First-principles data

Ag5Al3, (100) film, about 9 Å thick ({103} on the underlying tetragonal axes), with Au for the outermost Ag
functional: PBEsol
electron work function: 4.6 eV

monoclinic SrAu3Sn2 in C2/m, (100) facet, d_slab = 8.3 Å
functional: PBEsol
electron work function: 4.0 eV

orthorhombic Hf3Ni2Zn9 in Immm, (010) facet, d_slab = 9.1 Å
functional: vdW-DF
electron work function: 3.6 eV

Au2Zn2Al, (010) thin film, roughly 14 angstroms thick, using the ordered phase's crystallographic axes
functional: PBEsol
electron work function: 4.5 eV

Zr2Pd2Au in Cmcm, (001) surface, 7.3 Å film
functional: BEEF-vdW
electron work function: 4.2 eV

WAgCu, (100) thin film, approximately 11 Å thick, with Au on the outermost Ag sites
functional: HSE06
electron work function: 4.6 eV

orthorhombic MoReS2Te2 in Imm2, (110) facet, d_slab = 15.0 Å
functional: vdW-DF-cx
remark: doubtful
electron work function: 4.7 eV

hexagonal Zr3Pt2PdZn3 in P-62m, (10-10) facet, d_slab = 6.2 Å
functional: LDA
electron work function: 3.7 eV

orthorhombic Hf2Zr2CN in Cmmm, (100) facet, d_slab = 15.1 Å
functional: r2SCAN+SOC
electron work function: 3.5 eV

Sc2Ni2In, (100) film, about 7 Å thick (on the ordered crystal's own axes)
functional: vdW-DF2
electron work function: 3.1 eV

hexagonal SrPt3Si2 in P63/mmc, (10-10) facet, d_slab = 3.6 Å
functional: r²SCAN
electron work function: 4.1 eV

RhNi4Al5 in P4/mmm, (110) surface, 8.2 Å film
functional: r²SCAN
electron work function: 4.8 eV

orthorhombic PdCrO4 in Cmmm, (100) facet, d_slab = 9.4 Å
functional: PBEsol
electron work function: 6.9 eV

fcc Pd, (311) facet, d_slab = 8.2 Å
functional: vdW-DF-C09
electron work function: 5.1 eV
measured: Pd (Fm-3m): work function 5.12 eV (given as minus the chemical potential of the bulk metal)

HfRuGa in P-62m, (10-10) surface, 6.1 Å film
functional: AM05
electron work function: 3.9 eV

VCo3Ga2 in P4/mmm, (110) surface, 7.6 Å film
functional: HSE06
electron work function: 4.6 eV

monoclinic Mg2GaAl2 in P2/m, (001) facet, d_slab = 20.7 Å
functional: PBEsol
electron work function: 4.0 eV

orthorhombic Ti2ZnO in Cmcm, (001) facet, d_slab = 6.2 Å
functional: HSE06
electron work function: 3.6 eV

HfTi2VO8, (001) film, about 10 Å thick (on the ordered crystal's own axes), with Se for the outermost O
functional: HSE06
remark: doubtful
electron work function: 5.7 eV

tetragonal Ti2IrSi2 in P4/mbm, (100) facet, d_slab = 12.2 Å
functional: LDA
electron work function: 4.4 eV

orthorhombic Sr3PdP4 in Immm, (100) facet, d_slab = 11.5 Å
functional: r2SCAN+SOC
electron work function: 3.5 eV

orthorhombic RuNiSi in Pnma, (100) facet, d_slab = 8.2 Å
functional: v2-sregTM
electron work function: 4.4 eV

tetragonal EuCuGa3 in I4mm, (100) facet, d_slab = 8.4 Å
functional: r²SCAN
remark: not the ground state
electron work function: 3.9 eV

trigonal Mg3Y2Au4 in P-3m1, (10-10) facet, d_slab = 4.1 Å
functional: HSE06
electron work function: 3.1 eV

Ti3Ir2NiIn2Al, (010) thin film, thickness t ≈ 13 Å (ordered-cell indices), Pb substitution at the outermost In sites
functional: PBEsol
electron work function: 4.3 eV

Cr2TeO6, (001) thin film, approximately 9 Å thick, with Se on the outermost O sites
functional: PBEsol
electron work function: 4.7 eV

rhombohedral Mg5Bi in R32, (10-10) facet, d_slab = 4.8 Å
functional: PBEsol
electron work function: 3.6 eV

tetragonal Rh3Pt in P4/mmm, (110) facet, d_slab = 5.7 Å
functional: PBEsol
electron work function: 5.2 eV

trigonal Zn2Al7 in P-31m, (10-10) facet, d_slab = 8.5 Å
functional: r2SCAN+D3(BJ)
electron work function: 3.9 eV

tetragonal Ag2In2Sn in P4/mbm, (101) facet, d_slab = 7.6 Å
functional: PBEsol
electron work function: 4.1 eV

AlCu, (010) film, about 8 Å thick (on the ordered crystal's own axes), with Sn for the outermost Al
functional: PBEsol
electron work function: 4.1 eV

monoclinic InGeTe3 in P21/m, (100) facet, d_slab = 11.1 Å
functional: HSE06
electron work function: 4.7 eV